{"formula": "Zr3Ir2PdZnIn2", "sg": "Amm2, orthorhombic", "xc": "MACE-MPA-0 (machine-learned potential)", "polycrystalline shear modulus in the Voigt-Reuss-Hill approximation [GPa]": 46.27, "E_Hill [GPa]": 123.3, "VRH Poisson's ratio": 0.333, "longitudinal wave velocity of the polycrystalline aggregate [km/s]": 4.205, "transverse wave speed c_T in a polycrystalline solid [km/s]": 2.105, "Debye characteristic temperature from elastic data [K]": 264.8}
{"formula": "Pd5Mg", "sg": "C2/m, monoclinic", "xc": "PET-OMat-S (machine-learned potential)", "polycrystalline shear modulus in the Voigt-Reuss-Hill approximation [GPa]": 45.24, "E_Hill [GPa]": 122.4, "VRH Poisson's ratio": 0.352, "longitudinal wave velocity of the polycrystalline aggregate [km/s]": 4.470, "transverse wave speed c_T in a polycrystalline solid [km/s]": 2.135, "Debye characteristic temperature from elastic data [K]": 286.6}
{"formula": "AgHg2GaS4", "sg": "I-42m", "xc": "LDA", "polycrystalline shear modulus in the Voigt-Reuss-Hill approximation [GPa]": 15.97, "E_Hill [GPa]": 44.70, "elastic stiffness constant C11 [GPa]": 86.71, "elastic stiffness constant C12 [GPa]": 70.93, "elastic stiffness constant C13 [GPa]": 67.43}
{"formula": "TiNb6Pb", "sg": "Amm2, orthorhombic", "xc": "MACE-MPA-0 (machine-learned potential)", "polycrystalline shear modulus in the Voigt-Reuss-Hill approximation [GPa]": 44.24, "E_Hill [GPa]": 121.5, "VRH Poisson's ratio": 0.374, "longitudinal wave velocity of the polycrystalline aggregate [km/s]": 4.930, "transverse wave speed c_T in a polycrystalline solid [km/s]": 2.215, "Debye characteristic temperature from elastic data [K]": 280.2}
{"formula": "ordered Zn0.5Hg0.5S0.25Te0.75", "sg": "P3m1, trigonal", "xc": "MACE-MPA-0+D3(BJ) (machine-learned potential)", "polycrystalline shear modulus in the Voigt-Reuss-Hill approximation [GPa]": 14.45, "E_Hill [GPa]": 39.32, "elastic stiffness constant C11 [GPa]": 66.37, "elastic stiffness constant C12 [GPa]": 39.13, "elastic stiffness constant C13 [GPa]": 31.69, "elastic stiffness constant C33 [GPa]": 86.32}
{"formula": "Ru2Rh4CoCu", "sg": "C222, orthorhombic", "xc": "MACE-MPA-0 (machine-learned potential)", "polycrystalline shear modulus in the Voigt-Reuss-Hill approximation [GPa]": 122.6, "E_Hill [GPa]": 316.9, "VRH Poisson's ratio": 0.292, "longitudinal wave velocity of the polycrystalline aggregate [km/s]": 6.077, "transverse wave speed c_T in a polycrystalline solid [km/s]": 3.292, "Debye characteristic temperature from elastic data [K]": 459.3}
{"formula": "BaCoRh4P2", "sg": "Immm, orthorhombic", "xc": "PET-OMat-S (machine-learned potential)", "polycrystalline shear modulus in the Voigt-Reuss-Hill approximation [GPa]": 59.76, "E_Hill [GPa]": 156.2, "VRH Poisson's ratio": 0.307, "longitudinal wave velocity of the polycrystalline aggregate [km/s]": 4.974, "transverse wave speed c_T in a polycrystalline solid [km/s]": 2.625, "Debye characteristic temperature from elastic data [K]": 346.5}
{"formula": "Au2CuSn", "sg": "R3m", "xc": "SevenNet-0 (machine-learned potential)", "polycrystalline shear modulus in the Voigt-Reuss-Hill approximation [GPa]": 4.66, "E_Hill [GPa]": 13.75, "elastic stiffness constant C11 [GPa]": 108.6, "elastic stiffness constant C12 [GPa]": 95.02, "elastic stiffness constant C13 [GPa]": 80.07, "elastic stiffness constant C33 [GPa]": 90.48}